CsO4Br (space group I41/amd), (001) surface, 14.8 Å film
functional: GGA-PBEsol
valence band maximum below the vacuum level: 7.31 eV

2H-TaS2 (space group P63/mmc), C substituting for S, 1 in 16
functional: TM
density of states N(E) averaged over approximately EF ± 0.4 eV: 0.463 states/eV per atom

Be2Cu4PS7Sn2 (space group Imm2, orthorhombic), two dopants in close proximity
functional: GGA-PBEsol
remark: doubtful
pairwise interaction energy ΔE_int (positive = repulsive): 0.112 eV

Ca4PbTe5 (space group I4/mmm, tetragonal), (001) slab, 15.8 Å thick film
functional: PET-OMat-S (machine-learned potential)
surface energy: 0.30 J m-2

BiInSe2 (space group R3m, rhombohedral), (11-20) slab, 4.2 Å thick film
functional: HSE06 hybrid DFT
E_vac − E_CBM: 2.98 eV

BInSb2 (space group P3m1, trigonal), (11-20) slab, 6.1 Å thick film
functional: r2SCAN meta-GGA
mean nearest-neighbour distance: 2.301 Å
film thickness measured between the outermost atomic centers: 4.787 Å
minimum distance between any two atoms: 1.705 Å

Sr2CuOsO6 (space group I4/m), (100) surface, 5.3 Å film
functional: HSE06 hybrid DFT
net magnetization: 0.10 μB/atom

Ag3Sn (space group I4/mmm), Cd substituting for Ag (site 1 of 2), 1 in 24
functional: DFT-LDA
density of states N(E) averaged over approximately EF ± 0.4 eV: 0.319 states/eV per atom

barium triselenide (space group Pc, monoclinic), neutral Ba vacancy, supercell size: 32 atoms, chemical potential limit: Se-rich
functional: HSE06 hybrid DFT
remark: doubtful: it includes the strain energy of another functional's geometry
ΔEf: 1.94 eV

Ni4Pd4Pt (space group I4/mmm, tetragonal), Au-for-Ni substitution, 1/12 substitution
functional: r2SCAN meta-GGA
unit cell dimension a: 8.116 Å
cell length c: 3.713 Å
average distance from the dopant site to its 12 nearest neighbors: 2.726 Å
volumetric strain based on volume per atom: 2.599 %

Np2SO (space group P4/mmm)
functional: HSE06 hybrid DFT
computed band gap Eg: 0.00 eV

Al3Ga3InSb7 (space group Imm2, orthorhombic), neutral Al antisite on the Ga site (site 2 of 3), supercell size: 28 atoms
functional: r2SCAN meta-GGA
mean outward relaxation of the nearest neighbours around the defect: 0.009 Å
maximum displacement of a host atom from its unrelaxed position: 0.012 Å